DFT results

[r2SCAN] La2GdO3 (space group P-3m1): volume = 16.2 Å³ per atom
[r2SCAN] Rb2LiScF6 (space group Fm-3m): volume = 14.4 Å³ per atom
[r²SCAN+rVV10] BaSi6N8 (space group Imm2): volume = 11.9 Å³ per atom
[optB86b-vdW] RuRh4 (space group R-3m): volume = 13.7 Å³ per atom